Calculated properties

PBEsol run on AlGa7N8 in P3m1 finished: GaN–AlN mixing energy (P63mc endmembers as reference) = 2.105 meV per atom